Simulation summary

## one Mo adatom on 0.25 ML S/Cu(111)
transition-state theory on PBEsol with r2SCAN+rVV10's prefactor results
remark: not checked against measurements; the added element's arrangement is assumed
rate per path of hopping in the easiest direction (25 °C): 2.5e-15 s⁻¹
rate per path of hopping in the easiest direction (100 °C): 9.2e-10 s⁻¹
rate per path of hopping in the easiest direction (250 °C): 0.0021 s⁻¹
rate per path of hopping in the easiest direction (400 °C): 7.0 s⁻¹

## Ru monomer on Co(0001) with a quarter of the first-layer atoms replaced by Cr
transition-state theory on RPBE results
remark: not checked against measurements; functionals disagree on its spin; the added element's arrangement is assumed
rate per path of hopping in the easiest direction (25 °C): 2.4e+09 s⁻¹
rate per path of hopping in the easiest direction (100 °C): 9.7e+09 s⁻¹
rate per path of hopping in the easiest direction (250 °C): 4.7e+10 s⁻¹
rate per path of hopping in the easiest direction (400 °C): 1.1e+11 s⁻¹

## a single Mo adatom on Mo(110) with Al in a quarter of its top layer
transition-state theory on PBEsol with r2SCAN+rVV10's prefactor results
remark: not checked against measurements; the added element's arrangement is assumed
rate per path of hopping in the easiest direction (25 °C): 1.6e-11 s⁻¹
rate per path of hopping in the easiest direction (100 °C): 7.7e-07 s⁻¹
rate per path of hopping in the easiest direction (250 °C): 0.17 s⁻¹
rate per path of hopping in the easiest direction (400 °C): 150 s⁻¹

## adsorbed Cu monomer on a pseudomorphic Au double layer on Ru(0001)
transition-state theory on PBEsol with r2SCAN+rVV10's prefactor results
remark: not checked against measurements; the added element's arrangement is assumed; only a scale, as the barrier is under 3 kT
rate per path of hopping in the easiest direction (25 °C): 1.4e+11 s⁻¹
rate per path of hopping in the easiest direction (100 °C): 2.6e+11 s⁻¹
rate per path of hopping in the easiest direction (250 °C): 5e+11 s⁻¹
rate per path of hopping in the easiest direction (400 °C): 7.3e+11 s⁻¹

## single Mo adatom on one layer of pseudomorphic Pt on Ir(111)
transition-state theory on RPBE with r2SCAN+rVV10's prefactor results
remark: not checked against measurements; functionals disagree on its spin; the added element's arrangement is assumed; only a scale, as the barrier is under 3 kT
rate per path of hopping in the easiest direction (400 °C): 1.6e+11 s⁻¹

## Ir/TiN(111) (Ti-terminated, clean), single adatom
transition-state theory on r2SCAN+rVV10 with rev-vdW-DF2's prefactor results
remark: this method missed its lab check on barriers; the program warned about an electronic state; the slab's magnetism may be an artefact
rate per path of hopping in the easiest direction (25 °C): 2.3e+06 s⁻¹
rate per path of hopping in the easiest direction (100 °C): 3.4e+07 s⁻¹
rate per path of hopping in the easiest direction (250 °C): 7.5e+08 s⁻¹
rate per path of hopping in the easiest direction (400 °C): 4.2e+09 s⁻¹

## single Ru atom adsorbed on Rh(111) at a biaxial strain of −1.5%
transition-state theory on r2SCAN+rVV10 with PBEsol's prefactor results
remark: not checked against measurements; the slab's magnetism may be an artefact; only a scale, as the barrier is under 3 kT
rate per path of hopping in the easiest direction (400 °C): 2.2e+11 s⁻¹

## Ru monomer on W(110) with a quarter of the first-layer atoms replaced by Cr
transition-state theory on PBEsol results
remark: not checked against measurements; the added element's arrangement is assumed
rate per path of hopping in the easiest direction (25 °C): 9.8e-08 s⁻¹
rate per path of hopping in the easiest direction (100 °C): 0.00073 s⁻¹
rate per path of hopping in the easiest direction (250 °C): 19 s⁻¹
rate per path of hopping in the easiest direction (400 °C): 5300 s⁻¹

## adsorbed Cu monomer on a pseudomorphic W double layer on Ta(110)
transition-state theory on r2SCAN+rVV10 results
remark: not checked against measurements; the added element's arrangement is assumed
rate per path of hopping in the easiest direction (25 °C): 380000 s⁻¹
rate per path of hopping in the easiest direction (100 °C): 6.9e+06 s⁻¹
rate per path of hopping in the easiest direction (250 °C): 1.9e+08 s⁻¹
rate per path of hopping in the easiest direction (400 °C): 1.2e+09 s⁻¹

## lone Al atom on otherwise adsorbate-free θ-TaN(0001) with Ta as the outermost layer
transition-state theory on RPBE with rev-vdW-DF2's prefactor results
remark: the same calculation in r2SCAN+rVV10 missed its lab check on barriers
rate per path of hopping in the easiest direction (25 °C): 4.4e+09 s⁻¹
rate per path of hopping in the easiest direction (100 °C): 1.7e+10 s⁻¹
rate per path of hopping in the easiest direction (250 °C): 7.9e+10 s⁻¹

## single Mo adatom on monolayer MoS2 under 3% of biaxial tension
transition-state theory on rev-vdW-DF2 with r2SCAN+rVV10's prefactor results
remark: the same calculation in r2SCAN+rVV10 missed its lab check on barriers; assumes that the spin changes freely along the path
rate per path of hopping in the easiest direction (25 °C): 6.9e-21 s⁻¹
rate per path of hopping in the easiest direction (100 °C): 4.5e-14 s⁻¹
rate per path of hopping in the easiest direction (250 °C): 2.6e-06 s⁻¹
rate per path of hopping in the easiest direction (400 °C): 0.054 s⁻¹

## single Co adatom on 4H-SiC(0001), with one H on each top Si atom
transition-state theory on rev-vdW-DF2 results
remark: the same calculation in r2SCAN+rVV10 missed its lab check on barriers; the prefactor is assumed, and may be tenfold off
rate per path of hopping in the easiest direction (25 °C): 55 s⁻¹
rate per path of hopping in the easiest direction (100 °C): 11000 s⁻¹
rate per path of hopping in the easiest direction (250 °C): 5.5e+06 s⁻¹
rate per path of hopping in the easiest direction (400 °C): 1.8e+08 s⁻¹